Simulation summary

MgTe (space group R-3m), sheet, 4 layers
functional: rVV10
calculated lowest direct band-gap energy E_dir: 2.075 eV
lab value: bulk MgTe (zincblende, F-43m): band gap = 3.4 eV (direct, low temperature)

CaZnGe (space group No. 189), (10-10) surface, 11.9 Å slab
functional: SevenNet-l3i5 (machine-learned potential)
specific surface energy: 0.8 J m-2

ScIn2CrS6 (space group No. 146)
functional: MS-PBEl
calculated largest spacing between adjacent energy levels near the Fermi level: 1.826 eV
calculated highest occupied to lowest unoccupied eigenvalue gap: 1.826 eV

La5As4Bi (space group No. 166)
functional: PBEsol
wavenumber of the lowest-lying optical phonon at the Brillouin zone centre (negative if imaginary): 48.50 cm-1

TiTa4Mo5 (space group No. 123), (110) surface, 6.8 Å slab
functional: HSE06
remark: doubtful: it includes the strain energy of another functional's geometry
specific surface energy: 2.9 J m-2

Fe2Pt2PdNi3 (space group No. 99)
functional: SOGGA
mean density of states in a window of roughly ±0.4 eV centred on EF: 0.981 states/eV per atom
degree of spin polarisation around EF: -56.62 %
largest local spin magnetic moment μ_spin: 3.093 μB

K2MgH3F (space group No. 71)
functional: HSE06
a: 4.010 Å
b-axis lattice constant: 4.061 Å
c: 13.51 Å
mass density: 1.880 g cm⁻³
mean nearest-neighbour (NN) spacing: 2.232 Å
minimum interatomic distance: 2.004 Å

BaV2O6 (space group C222), P substituting for O (site 1 of 5), 1 in 18
functional: PBEsol
a: 8.811 Å
b-axis lattice constant: 13.12 Å
c: 7.901 Å
average of the 2 shortest interatomic distances from the doping site: 2.251 Å
ΔV/V (per-atom volumes): 7.524 %

Mn5Ga6 (space group No. 71), (001) surface, 11.8 Å slab
functional: r2SCAN
mean nearest-neighbour (NN) spacing: 2.600 Å
geometric slab thickness excluding atomic radii: 10.95 Å
minimum interatomic distance: 2.554 Å

ordered InAs0.2Sb0.8 (space group No. 8), V_Sb^0 (site 2 of 2), supercell of 30 atoms
functional: PBEsol
calculated highest occupied to lowest unoccupied eigenvalue gap: 0.000 eV

D019 WIr3, Pd_W, 1 out of 6
functional: LDA
remark: doubtful: it includes the strain energy of another functional's geometry
substitutional energy: 2.0 eV

Ba2MgSn6 (space group No. 164), (10-10) surface, 12.0 Å slab
functional: r2SCAN
mean nearest-neighbour (NN) spacing: 3.106 Å
geometric slab thickness excluding atomic radii: 10.07 Å
minimum interatomic distance: 2.911 Å

BaSr2Ti3O9 (space group No. 123), N_O (site 4 of 4), 11.1% N doping
functional: r2SCAN
cell spin magnetic moment: 1 μB

rhombohedral LaCuO3, Mg_La, 25% Mg doping
functional: LDA
mean density of states in a window of roughly ±0.4 eV centred on EF: 0.303 states/eV per atom

Cu2HgO4 (space group No. 141), V_Hg^0, supercell of 28 atoms
functional: r2SCANh
remark: doubtful
calculated largest spacing between adjacent energy levels near the Fermi level: 0.558 eV

CaRhZn (space group No. 12), V_Ca^0, 36-site supercell, all Δμ = 0 relative to the elemental phases
functional: HSE06
remark: doubtful: it includes the strain energy of another functional's geometry
defect formation energy: 1.2 eV

Ti6MoCu (space group No. 139)
functional: optPBE-vdW
mean density of states in a window of roughly ±0.4 eV centred on EF: 1.279 states/eV per atom

PdRh3Ni4As2P2 (space group No. 107)
functional: r2SCAN
atomic volume: 13 Å^3/atom

Ba9In4N (space group No. 2), Zn_In, 1 out of 8
functional: r2SCAN+D4
mean density of states in a window of roughly ±0.4 eV centred on EF: 0.944 states/eV per atom

CaCuAs (space group No. 189)
functional: MACE-MPA-0 (machine-learned potential)
wavenumber of the lowest-lying optical phonon at the Brillouin zone centre (negative if imaginary): 68.13 cm-1

Mg4ScSe5 (space group No. 139), (100) surface, 3.8 Å slab
functional: r2SCAN
mean nearest-neighbour (NN) spacing: 2.526 Å
geometric slab thickness excluding atomic radii: 2.434 Å
minimum interatomic distance: 2.512 Å

V4O2H7F (space group No. 1)
functional: r2SCAN
isotropic shear modulus μ (Hill approximation): 33.23 GPa
VRH Young's modulus: 85.45 GPa
largest local spin magnetic moment μ_spin: 1.536 μB
ν_VRH: 0.286
longitudinal sound speed in the polycrystalline material: 5.934 km s⁻¹
speed of sound (shear waves, polycrystal): 3.251 km s⁻¹

MgTa2Se3S (space group No. 31)
functional: HSE06
calculated energy band gap: 0.7 eV

Ni2AsSe2 (space group No. 194), sheet, 2-layer
functional: r2SCAN+D3(BJ)
cleavage energy Ecl: 0.6 J m-2

IrBiS (space group No. 29), (100) surface, 6.1 Å slab
functional: rVV10
E_vac − E_VBM: 4.6 eV

MgSc2Ru4Al (space group P4/mmm)
functional: HSE06
mean density of states in a window of roughly ±0.4 eV centred on EF: 0.673 states/eV per atom

Na3LiWO5 (space group P-1), (001) surface, 14.1 Å film
functional: HSE06
calculated energy band gap: 4.8 eV

B3 beryllium sulfide, Sb_Be, 1 out of 16
functional: HSE06
calculated largest spacing between adjacent energy levels near the Fermi level: 1.848 eV
calculated highest occupied to lowest unoccupied eigenvalue gap: 0.000 eV
lab value: undoped BeS (F-43m): band gap = 5.5 eV

Zr2Nb2C3 (space group No. 12), (001) surface, 10.7 Å slab
functional: MS-PBEl
calculated energy band gap: 0.0 eV

Co5Rh2Ni (space group No. 8)
functional: HSE06
calculated energy band gap: 0.0 eV

HfNbIn (space group No. 107)
functional: HSE06
mean density of states in a window of roughly ±0.2 eV centred on EF: 0.784 states/eV per atom
⟨vF⟩: 2.746 10⁵ m/s

CaPdCuZn (space group R3m), (11-20) surface, 6.4 Å film
functional: r2SCAN+D3(BJ)
specific surface energy: 1.3 J m-2